Simulation summary

r2SCAN gives SnTiZrO6 (space group P4_2nm) a K/μ of 2.11, a longitudinal sound velocity of 7.99 km/s, a shear sound velocity of 4.31 km/s, an average sound velocity of 4.81 km/s, a Debye characteristic temperature of 629 K and a lower limit of lattice thermal conductivity of 1.8 W m⁻¹ K⁻¹.
r2SCAN gives Al3Cr4Ti2C3 (space group C2/c) (remark: metallic, and in good metals electrons carry most of the heat) a K/μ of 1.27, a longitudinal sound velocity of 8.14 km/s, a shear sound velocity of 5.04 km/s, an average sound velocity of 5.56 km/s, a Debye characteristic temperature of 723 K and a lower limit of lattice thermal conductivity of 1.9 W m⁻¹ K⁻¹.
r2SCAN gives Fe3Ni2Pt2 (space group C2/m) (remark: metallic, and in good metals electrons carry most of the heat) a K/μ of 3.19, a longitudinal sound velocity of 4.82 km/s, a shear sound velocity of 2.27 km/s, an average sound velocity of 2.55 km/s, a Debye characteristic temperature of 325 K and a lower limit of lattice thermal conductivity of 0.96 W m⁻¹ K⁻¹.
r2SCAN predicts that La2Pt3AuGa4 (space group P-4m2) (remark: metallic, and in good metals electrons carry most of the heat) has a K/μ of 6.50, a longitudinal sound velocity of 3.62 km/s, a shear sound velocity of 1.29 km/s, an average sound velocity of 1.47 km/s, a Debye characteristic temperature of 161 K and a lower limit of lattice thermal conductivity of 0.47 W m⁻¹ K⁻¹.
r2SCAN+U predicts that Ca2FeB2O6 (space group P-1) has a K/μ of 2.99, a longitudinal sound velocity of 6.77 km/s, a shear sound velocity of 3.26 km/s, an average sound velocity of 3.66 km/s, a Debye characteristic temperature of 496 K and a lower limit of lattice thermal conductivity of 1.5 W m⁻¹ K⁻¹.
r2SCAN+rVV10 predicts that ScLaCa2Se4 (space group P2/m) (remark: metallic, and in good metals electrons carry most of the heat) has a K/μ of 1.64, a longitudinal sound velocity of 4.97 km/s, a shear sound velocity of 2.88 km/s, an average sound velocity of 3.20 km/s, a Debye characteristic temperature of 326 K and a lower limit of lattice thermal conductivity of 0.70 W m⁻¹ K⁻¹.
r2SCAN gives NaCl-type SnP (remark: metallic, and in good metals electrons carry most of the heat) a K/μ of 1.66, a longitudinal sound velocity of 5.05 km/s, a shear sound velocity of 2.92 km/s, an average sound velocity of 3.24 km/s, a Debye characteristic temperature of 347 K and a lower limit of lattice thermal conductivity of 0.79 W m⁻¹ K⁻¹.
r2SCAN predicts that IrRhCa (space group Imma) (remark: metallic, and in good metals electrons carry most of the heat) has a K/μ of 2.49, a longitudinal sound velocity of 4.82 km/s, a shear sound velocity of 2.47 km/s, an average sound velocity of 2.76 km/s, a Debye characteristic temperature of 316 K and a lower limit of lattice thermal conductivity of 0.80 W m⁻¹ K⁻¹.